First-principles data

When BaCu2Sn2 (C2/m) is calculated with WC, the density of states within about 0.2 eV of the Fermi level is 0.492 states/eV per atom.
We ran r2SCAN+SOC on V2WSi6 (C222) and found that its density of states within about 0.2 eV of the Fermi level is 0.431 states/eV per atom.
When AgCuS (P6<sub>3</sub>/mmc, #194) is calculated with r2SCAN, the density of states within about 0.2 eV of the Fermi level is 0.041 states/eV per atom.
We ran PBEsol on Hf<sub>2</sub>PdAg (P4/mmm, #123) (remark: doubtful) and found that its density of states within about 0.2 eV of the Fermi level is 1.024 states/eV per atom and its mean Fermi velocity is 3.401 10⁵ m/s.
When Hf<sub>2</sub>GaC (R3m, #160) is calculated with r2SCAN+SOC, the density of states within about 0.2 eV of the Fermi level is 0.243 states/eV per atom and the mean Fermi velocity is 6.383 10⁵ m/s.
When MoP (Cmcm, #63) is calculated with PBEsol, the density of states within about 0.2 eV of the Fermi level is 0.605 states/eV per atom and the mean Fermi velocity is 5.033 10⁵ m/s.
When WRu (Pm-3m) (on the lattice of TiRu) is calculated with v2-sregTM, the density of states within about 0.2 eV of the Fermi level is 1.356 states/eV per atom, the mean Fermi velocity is 4.345 10⁵ m/s and the spin polarisation near the Fermi level is 26.36 %.
When ZrSe (P6<sub>3</sub>/mmc, #194) is calculated with PBEsol, the density of states within about 0.2 eV of the Fermi level is 0.375 states/eV per atom, the Drude plasma energy (mean over directions) is 3.324 eV, the Drude plasma energy (in the basal plane) is 3.279 eV, the Drude plasma energy (along c) is 3.412 eV, the resistivity times mean free path, ρλ (mean over directions) is 23.76 10⁻¹⁶ Ω m² and the resistivity times mean free path, ρλ (in the basal plane) is 24.55 10⁻¹⁶ Ω m².
We ran r2SCAN on ZrTiSi (I4/mmm, #139) (+1.2% biaxial strain in the (001) plane) and found that its density of states within about 0.2 eV of the Fermi level is 0.967 states/eV per atom, its energy relative to the unstrained cell is 4.258 meV/atom and its mean in-plane stress, positive in tension is 3.104 GPa.
We ran PBEsol on HfAl2Mn3 (P4/mmm) (+5.4% shear strain between [100] and [001]) and found that its density of states within about 0.2 eV of the Fermi level is 0.869 states/eV per atom, its spin polarisation near the Fermi level is -70.70 %, its largest spin moment on one atom is 2.001 μB, its energy relative to the unstrained cell is 11.04 meV/atom and its shear stress is 4.766 GPa.
We ran N12 on MgLaCuAu (R3m, #160) and found that its density of states within about 0.2 eV of the Fermi level is 0.719 states/eV per atom and its mean Fermi velocity is 4.569 10⁵ m/s.
We ran WC on TaO (P4/nmm) and found that its density of states within about 0.2 eV of the Fermi level is 0.634 states/eV per atom and its mean Fermi velocity is 3.846 10⁵ m/s.
When Ge<sub>2</sub>S<sub>2</sub>SeTe (P3m1, #156) is calculated with LDA, the density of states within about 0.2 eV of the Fermi level is 0.433 states/eV per atom.
When Ge<sub>3</sub>C (P3m1, #156) (-2.4% biaxial strain in the (10-10) plane) is calculated with r2SCAN, the density of states within about 0.2 eV of the Fermi level is 0.144 states/eV per atom, the Drude plasma energy (mean over directions) is 2.528 eV, the energy relative to the unstrained cell is 14.78 meV/atom, the mean in-plane stress, positive in tension is -5.917 GPa and the mean Fermi velocity is 4.273 10⁵ m/s.
We ran r2SCAN on WPd<sub>2</sub> (Immm, #71) and found that its density of states within about 0.2 eV of the Fermi level is 0.539 states/eV per atom, its mean Fermi velocity is 5.222 10⁵ m/s, its shear modulus (Hill average) is 113.2 GPa, its Young's modulus (Hill average) is 296.9 GPa, its Poisson's ratio (Hill average) is 0.311 and its longitudinal speed of sound in a polycrystal is 5.295 km/s.
When Zr<sub>2</sub>Nb<sub>2</sub>CN (P3m1, #156) (on the lattice of Ta2Nb2CN) is calculated with BEEF-vdW, the density of states within about 0.2 eV of the Fermi level is 0.588 states/eV per atom.